Calculated properties

amorphous In-Zn mixed oxide with a molar In-to-Zn ratio of 1:3, O atom (bonded to 1 In and 3 Zn; 3.56 Å from the defect) at an O vacancy (charge 0; the missing O was bonded to 1 In and 3 Zn; nearest metals Zn at 1.7 Å, Zn at 1.8 Å, In at 2.0 Å, Zn at 2.4 Å and In at 3.3 Å)
functional: r²SCAN
remark: such values missed their lab check; a learned potential made the glass; the sign means little, as η is near 1
quadrupole coupling C_Q of ¹⁷O: 2.97 MHz
field-gradient asymmetry η: 0.96

gas-phase silyl group transfer between TaF5 and SiHCl3 producing Ta(SiCl3)F4 and HF
functional: ωB97M-V//ωB97X-D3(BJ)
remark: not checked against measurements
reaction enthalpy at 298 K: 179.9 kJ/mol
Gibbs energy of reaction at 100 °C and 1 bar: 184.1 kJ/mol
Gibbs energy of reaction at 200 °C and 1 bar: 186.1 kJ/mol
Gibbs energy of reaction at 300 °C and 1 bar: 188.0 kJ/mol
Gibbs energy of reaction at 400 °C and 1 bar: 190.1 kJ/mol

α-AlF3(01-12) with one added AlF3 unit, reaction AlBr2* + F* + SiBr4(g) → AlBr3* + SiFBr3(g) at the added Al atom (originally bonded to 5 F), 1.92 nm² cell
functional: ωB97M-V//r2SCAN+rVV10
remark: not checked against measurements; a state may be metastable
reaction energy of the ligand's uptake: -0.06 eV

neutral Pd atom interacting with a neutral Cd atom in vacuum, lowest-energy electronic solution found, vs. two non-interacting atoms
functional: scalar-relativistic CCSD(T)
remark: not checked against measurements
interaction energy (0.9 Å apart): 376.6 eV
interaction energy (1 Å apart): 243.7 eV
interaction energy (1.1 Å apart): 159.5 eV
interaction energy (1.2 Å apart): 104.8 eV
interaction energy (1.3 Å apart): 68.77 eV
interaction energy (1.4 Å apart): 44.71 eV

RuAl(110) (clean surface), surface Ru atom (bonded to H, 6 Al and 4 Ru, and to C of the adsorbate; 0.1 Å above the adsorbate-free surface's top heavy atom) beside reacted ZnEt2 (split into C2H5Zn (on Ru) and C2H5 (on Ru)), 1.00 nm⁻² coverage
functional: r2SCAN on r2SCAN+rVV10 geometries
remark: other products may be lower
Bader charge of Ru (ground state): -1.62 e
Bader charge of Ru (with the core hole, counting its charge): -1.47 e

Ru(dmbd) adsorbed on Ru/Si-terminated CsCl-type RuSi(110), dmbd: 2,3-dimethylbutadiene
functional: rev-vdW-DF2
shortest bond from adsorbate Ru to surface Si: 2.28 Å
shortest bond from adsorbate Ru to surface Ru: 2.52 Å
longest Ru-C bond length within the adsorbate: 2.25 Å
longest C-C bond length within the adsorbate: 1.50 Å

Ta(NtBu)(NEt2)3 adsorbed on TiN(111), with a full layer of O in the places of the next N, and H on one O in three, coverage 0.62 per nm², reacted: TaC16H40N4 (with H from the surface, unbound)
functional: r2SCAN+rVV10
remark: not checked against measurements; an idealized termination; other products may be lower
reactive adsorption energy from the gas (negative if exothermic): -1.94 eV

clean GaP(110), reaction Mg (adatom) + Ga (top layer) → Mg (top layer) + Ga (adatom) (an adatom's exchange into the top layer), 1.25 nm² cell
functional: transition-state theory on r2SCAN+rVV10
remark: not checked against measurements
log10 of the rate constant of crossing the barrier in s⁻¹ (400 °C): 4.0
log10 of the rate constant of crossing the barrier in s⁻¹ (550 °C): 5.7
log10 of the rate constant of crossing the barrier in s⁻¹ (700 °C): 6.9

AlCpCl2 adsorbed on Al/Rh-terminated RhAl(110)
functional: detailed balance with unit sticking on rev-vdW-DF2
remark: this method missed its lab check on binding energies
log10 of the desorption rate constant in s⁻¹ (200 °C): -9.6
log10 of the desorption rate constant in s⁻¹ (300 °C): -4.6
log10 of the desorption rate constant in s⁻¹ (400 °C): -1.2

sapphire (aluminum(III) oxide), erbium at the aluminum position, chemical potentials referenced to the elemental phases
functional: rev-vdW-DF2 with HSE06 band edges
remark: the guest's 4f shell is frozen; not checked against measurements
formation energy with Fermi level in mid gap: 1.39 eV
most stable charge with Fermi level in mid gap: 0.00 e

(Al, Ta) co-doped rutile TiO2 with 1 Al and 1 Ta on Ti sites in 8 formula units, lowest-energy configuration found, (001) film under +2% biaxial strain, space group Cm, ideal rutile axes with a ≤ b
functional: LDA
remark: the same calculation in r2SCAN+rVV10 missed its lab check; the cell is polar, so this may be a frozen ferroelectric's response; r2SCAN+rVV10 missed a lab check of how strain shifts anatase's soft mode; undoped rutile TiO2 comes out much too soft
soft-mode frequency along a: 78 cm-1
soft-mode frequency along b: 78 cm-1
soft-mode frequency along c: 120 cm-1
soft-mode share of the ionic permittivity along a: 0.22
soft-mode share of the ionic permittivity along b: 0.22
soft-mode share of the ionic permittivity along c: 0.22

one Nb atom on free-standing monolayer h-BN with a four-atom hole (one B and its three neighbours)
functional: rev-vdW-DF2 on r2SCAN+rVV10 geometries
remark: the same calculation in r2SCAN+rVV10 missed its lab check
binding energy (at its deepest site, against the free atom, positive if bound): 3.23 eV
energy relative to an adatom on the pristine sheet (at its deepest site): -2.20 eV

the reaction CHOH* → CH* + OH* on Si-terminated C49-TiSi2(021) (axes a < c < b)
functional: harmonic transition-state theory on optB88-vdW//rev-vdW-DF2
remark: the same calculation in rev-vdW-DF2 missed its lab check on barriers
log10 of the forward rate constant in s⁻¹ (200 °C): 6.2
log10 of the forward rate constant in s⁻¹ (300 °C): 7.4
log10 of the forward rate constant in s⁻¹ (400 °C): 8.3
log10 of the backward rate constant in s⁻¹ (300 °C, per site at unit coverages): -12.2

amorphous SiO2 surface bearing 4.1 OH groups per nm², reaction O-H* + HfCl4 → O-HfCl3* + HCl at a full inhibitor layer of acetic acid (bound by AcOH + OH* → C2H3O2* + H2O; 3.4 per nm²), in-plane cell area 1.45 nm²
functional: optB88-vdW//r2SCAN+rVV10
remark: not checked against measurements; one patch of a glass that a learned potential made; the slab has a lower form
transition-state energy (relative to the separated reactants): -0.19 eV
activation barrier (from the adsorbed state): 1.17 eV
shift of the transition-state energy by the inhibitor (inhibited less uninhibited surface, each at its best site): 0.50 eV
reaction energy (from the separated reactants to the separated products): -0.30 eV

AlMe2(OiPr) adsorbed on bare InP(110), non-dissociative adsorption, θ = 0.68 nm⁻²
functional: r2SCAN+rVV10
net Bader charge on the adsorbate: 0.03 e
vacuum level shift on adsorption: -0.32 eV

single adatom of Cu on Ru(0001) with one quarter of its top-layer sites taken by Sb
functional: PBEsol
remark: the same calculation in r2SCAN+rVV10 missed its lab check on metal adatoms; the added element's arrangement is assumed
adsorption energy from the free atom (negative if bound): -3.256 eV